We ran r²SCAN+rVV10 and r²SCAN on AgAlGeSe4 (No. 82) and found that its elastic constant C16 is -0.2 GPa.

When conduction-band electrons in K4O4Si (No. 14) is calculated with r²SCAN + spin-orbit coupling, the Seebeck coefficient α for a doping density of 1e+18/cm³ at 900 K is -547 uV/K, the Seebeck coefficient α for a doping density of 1e+19/cm³ at 900 K is -350 uV/K and the Seebeck coefficient α for a doping density of 1e+20/cm³ at 900 K is -166 uV/K.

When holes in ScAlF6 (Fm-3m) is calculated with HSE06 + spin-orbit coupling, the (S²σ/τ)_max at T = 300 K is 38 ×10¹⁰ W/(m K² s), the (S²σ/τ)_max at T = 600 K is 55 ×10¹⁰ W/(m K² s) and the (S²σ/τ)_max at T = 900 K is 60 ×10¹⁰ W/(m K² s).

We ran r2SCAN on EuHBr (P4/nmm) and found that its calculated band gap is 0.7 eV.